* YScN2 in P4/mmm, (110) surface, 4.7 Å film: DFT-PBEsol ionisation energy 2.84 eV